First-principles data

We ran vdW-DF on SrInAlS4 in No. 125 and found that its ΔH_f is -1.51 eV/atom. We ran PET-OMAD-S (machine-learned potential) on Ta3TiV6W2 in No. 160 and found that its ΔH_f is -0.07 eV/atom. When Hf2FeIr2CoGa2 in No. 115 is calculated with GGA-PBEsol, the ΔH_f is -0.61 eV/atom. When ordered Zn0.375Cd0.625Se0.125Te0.875 in No. 25 is calculated with r2SCAN meta-GGA, the ΔH_f is -0.57 eV/atom. When Zr4AlAs in No. 124 is calculated with GGA-PBEsol, the ΔH_f is -0.68 eV/atom. We ran r2SCAN meta-GGA on ordered ScBiTe0.25Se0.75 in No. 107 and found that its ΔH_f is -0.95 eV/atom. We ran r2SCAN meta-GGA on Ta2NbAsP2 in Amm2 and found that its ΔH_f is -0.93 eV/atom. When SmAuBi2 in No. 129 is calculated with PET-OMat-S (machine-learned potential), the ΔH_f is -0.54 eV/atom. We ran GGA-PBEsol on ordered Cs0.5Rb0.5NaZnS2 in No. 5 and found that its ΔH_f is -1.03 eV/atom. We ran BLYP on Bi4Ta2O11 in No. 2 (remark: doubtful: it includes the strain energy of another functional's geometry) and found that its ΔH_f is -2.02 eV/atom. We ran r2SCAN meta-GGA on Sr2CaLaNi8 in No. 160 and found that its ΔH_f is -0.05 eV/atom. When ordered Ga0.4Al0.6P0.6Sb0.4 in No. 44 is calculated with HSE06 hybrid DFT, the ΔH_f is -0.43 eV/atom. We ran r2SCAN meta-GGA on BaMg2AuZn in No. 107 and found that its ΔH_f is -0.40 eV/atom. We ran DFT-LDA on CsAuO in No. 139 (remark: doubtful: it includes the strain energy of another functional's geometry) and found that its ΔH_f is -0.97 eV/atom. We ran HSE06 hybrid DFT on MgCu2-type LaCo2 and found that its ΔH_f is 0.06 eV/atom. We ran GGA-PBEsol on HfCu2 in No. 191 and found that its ΔH_f is -0.16 eV/atom. We ran r2SCAN+SOC on BaSrHfS4 in No. 65 (remark: doubtful: it includes the strain energy of another functional's geometry) and found that its ΔH_f is -2.19 eV/atom. We ran r2SCAN+SOC on Hf8Si in No. 139 (remark: doubtful: it includes the strain energy of another functional's geometry) and found that its ΔH_f is -0.09 eV/atom. When lithium azide (LiN3) is calculated with r2SCAN+rVV10, the ΔH_f is -0.21 eV/atom. As measured, it has a formation enthalpy of 10.8 kJ/mol (298 K). When Cu3NiSe4 in P-43m is calculated with TM, the ΔH_f is -0.07 eV/atom. We ran optB88-vdW on ZrW2MoS8 in Pmm2 (remark: doubtful: it includes the strain energy of another functional's geometry) and found that its ΔH_f is -1.16 eV/atom. We ran HSE06 hybrid DFT on SnS in P4/nmm (remark: doubtful: it includes the strain energy of another functional's geometry) and found that its ΔH_f is -0.35 eV/atom. Measurements on SnS (Pnma) find a formation enthalpy of -100 kJ/mol (298 K). We ran PET-OMAD-S (machine-learned potential) on Ba3Au in No. 63 (remark: doubtful: it relaxed to a cell whose proportions differ from the given one's by over 8%) and found that its ΔH_f is -0.33 eV/atom. We ran WC on VMn5Ga4 in P4/mmm (remark: doubtful: it includes the strain energy of another functional's geometry) and found that its ΔH_f is -0.12 eV/atom.